Computed values

Task: estimate the LAK on r2SCAN geometries result for an O atom (bonded to 2 Ga and 1 Zn; 3.45 Å from the defect) at an O vacancy (charge +2; the missing O was bonded to 2 In and 1 Ga; nearest metals In at 2.4 Å, In at 2.5 Å, Ga at 2.9 Å, Ga at 3.0 Å and Zn at 3.1 Å) in low-density amorphous structure of InGaZnO4 at 5.53 grams per cubic centimetre (remark: such values missed their lab check; a learned potential made the glass).
Answer: quadrupole coupling C_Q of ¹⁷O -4.71 MHz

Q: What does HSE06 on r2SCAN geometries give for an O atom (bonded to 3 In and 1 Zn; 3.40 Å from the defect) at interstitial H (charge -1; as a hydroxyl; nearest metals Zn at 2.4 Å, In at 2.6 Å, In at 2.6 Å, In at 3.0 Å and In at 3.0 Å) in amorphous In-Ga-Zn-O (In:Ga:Zn = 4:2:3) (remark: such values missed their lab check; a learned potential made the glass; it may ionize in a larger cell; metals trap two of the electrons, and in HSE06 such forms are almost never as stable as charge +1; includes a lasting rearrangement of the glass; the sign means little, as η is near 1)?
A: The quadrupole coupling C_Q of ¹⁷O is 3.30 MHz.

Q: What does r2SCAN give for an O atom (bonded to 4 In; 3.14 Å from the defect) at interstitial H (charge -1; as H on metal; nearest metals In at 1.8 Å, In at 2.1 Å, In at 2.7 Å, Zn at 3.1 Å and Zn at 3.4 Å) in amorphous In-Zn oxide (In:Zn = 2:1) (remark: such values missed their lab check; a learned potential made the glass; usually not the lowest form at this charge)?
A: The quadrupole coupling C_Q of ¹⁷O is -1.75 MHz and the field-gradient asymmetry η is 0.37.

Q: What does r2SCAN give for an O atom (bonded to 2 In and 2 Ga; 3.33 Å from the defect) at interstitial H (charge -1; as H on metal; nearest metals In at 1.8 Å, Zn at 1.9 Å, Ga at 2.7 Å, In at 2.9 Å and In at 3.3 Å) in amorphous In-Ga-Zn-O (In:Ga:Zn = 3:1:1) (remark: such values missed their lab check; a learned potential made the glass; usually not the lowest form at this charge; the sign means little, as η is near 1)?
A: The quadrupole coupling C_Q of ¹⁷O is -1.55 MHz and the field-gradient asymmetry η is 0.96.